DFT results

HfZnN$_{2}$ in P3m1, conduction-band electrons by r2SCAN + SOC -> Seebeck coefficient at 300 K (doping 1e+18 per cm³) -732 μV/K, Seebeck coefficient at 300 K (doping 1e+19 per cm³) -534 μV/K, Seebeck coefficient at 300 K (doping 1e+20 per cm³) -337 μV/K, Seebeck coefficient at 300 K (doping 1e+21 per cm³) -147 μV/K
ScSe$_{2}$ in C2/m, hole-type charge carriers by r2SCAN + SOC (remark: The undoped crystal's own electrons and holes change the coefficient by 10 μV/K or more up to 10¹⁸ per cm³ at 900 K, and the second set's often at heavier doping and lower temperature too. Those values hang on the gap, and on giving electrons and holes the same relaxation time. r2SCAN usually makes a gap too narrow. HSE06 gives these bands a gap of 1.90 eV) -> Seebeck coefficient at 300 K (doping 1e+18 per cm³) 610 μV/K, Seebeck coefficient at 300 K (doping 1e+19 per cm³) 412 μV/K, Seebeck coefficient at 300 K (doping 1e+20 per cm³) 220 μV/K, Seebeck coefficient at 300 K (doping 1e+21 per cm³) 84 μV/K